r2SCAN+rVV10 predicts that Fm$\bar{3}$m TiN(100)/P4/nmm BaZrN$_2$(001), coincidence cell 2 has a shortest distance across of 2.95 Å and an interface dipole of 0.935 eV.
r2SCAN+rVV10 predicts that Fm$\bar{3}$m Au(110)/P$\bar{3}$m1 PtS$_2$(0001), coincidence cell 2 has a shortest distance across of 2.38 Å and an interface dipole of -0.100 eV.
r2SCAN+rVV10 gives Pm-3m BaNbO3(110) on R-3m CaGa2As2(11-20) a shortest distance across of 1.99 Å and an interface dipole of -0.535 eV.
r2SCAN+rVV10 predicts that Fm$\bar{3}$m Au(111)/Cmc2$_1$ Rb$_2$S$_3$(110) has a shortest distance across of 2.50 Å and an interface dipole of 1.98 eV.
r2SCAN+rVV10 gives Cmc2$_1$ Rb$_2$S$_3$(110)/Fd$\bar{3}$m Si(111) a shortest distance across of 2.24 Å.
r2SCAN+rVV10 predicts that Pm$\bar{3}$m Pd$_3$Sn(110)/F$\bar{4}$3m AlAs(110) has a shortest distance across of 2.43 Å and an interface dipole of -0.677 eV.
r2SCAN+rVV10 predicts that Pm-3m ScRh3(100) on Cmc21 Bi2GeO5(100) has a shortest distance across of 2.02 Å and an interface dipole of -1.22 eV.
r2SCAN+rVV10 gives Imm2 Cu$_2$GeTe$_3$(010)/Fm$\bar{3}$m PbSe(100), coincidence cell 3 a shortest distance across of 2.50 Å and an interface dipole of 0.440 eV.
r2SCAN+rVV10 gives Pm$\bar{3}$m CuAu$_3$(110)/I$\bar{4}$2d CuBSe$_2$(101) a shortest distance across of 2.48 Å and an interface dipole of 0.397 eV.
r2SCAN+rVV10 gives Pmmn Ag$_3$Sn(100)/F$\bar{4}$3m YPtSb(110) a shortest distance across of 2.78 Å and an interface dipole of 0.863 eV.
r2SCAN+rVV10 gives Fm$\bar{3}$m Ca(100)/P$\bar{4}$3m Cu$_3$VSe$_4$(100) a shortest distance across of 2.66 Å.
r2SCAN+rVV10 predicts that Fm-3m NdTe(100) on Fm-3m CaO(100) has a shortest distance across of 2.37 Å and an interface dipole of 1.77 eV.
r2SCAN+rVV10 gives P4/mmm MnIr(112) on P-4m2 HgCdTe2(112) [zincblende (110)] a shortest distance across of 2.65 Å and an interface dipole of 0.00817 eV.
r2SCAN+rVV10 predicts that P4$_2$/mnm IrO$_2$(101)/R3m GeTe(11$\bar{2}$0) has a shortest distance across of 1.82 Å and an interface dipole of 0.895 eV.
r2SCAN+rVV10 gives Fm$\bar{3}$m Cu(110)/Pmc2$_1$ AlGaN$_2$(100) [wurtzite (11-20)], coincidence cell 3 a shortest distance across of 1.98 Å and an interface dipole of -0.132 eV.
r2SCAN+rVV10 predicts that P6/mmm NbAu2(10-10) on P3221 SiO2(10-10) has a shortest distance across of 1.96 Å.